First-principles data

According to DFT (r2SCAN), B2In2Ru3 (Cmmm) has a formation energy per atom of -0.1 eV/atom.

At the WC level, MgPb2Te6Zn3 (P3m1) (remark: doubtful: it includes the strain energy of another functional's geometry) shows a formation energy per atom of -0.3 eV/atom.

At the MS0 level, Al7NSb6 (I-4m2) shows a formation energy per atom of -0.2 eV/atom.

According to hybrid DFT (HSE06), La2Al3LuO9 (P3m1) has a formation energy per atom of -2.8 eV/atom.

According to DFT (PBEsol), C4Nb3Ti (Pmm2) has a formation energy per atom of -0.3 eV/atom.

At the PET-OMAD-S (machine-learned potential) level, Cs2H2SSe (P-1) (P-1 chemical order, 0% hetero-pairs) (remark: doubtful: a label or description may not fit the structure that was computed) shows a formation energy per atom of -0.8 eV/atom.

At the DFT (PBEsol) level, BePb2SSe2 (I4mm) shows a formation energy per atom of -0.4 eV/atom.

According to DFT (r2SCAN), Ag2GeMgSe4 (Ama2) has a formation energy per atom of -0.4 eV/atom.

At the DFT (PBEsol) level, Cd2Pb3S3Te2 (R3m) shows a formation energy per atom of -0.4 eV/atom.

At the DFT (r2SCAN) level, AlC2W2Zr (P63/mmc) shows a formation energy per atom of -0.4 eV/atom.

According to hybrid DFT (HSE06), AlMg2Rh (P63/mmc) has a formation energy per atom of -0.6 eV/atom.

At the hybrid DFT (HSE06) level, Ba2BiNbO6 (I4/m) shows a formation energy per atom of -2.6 eV/atom.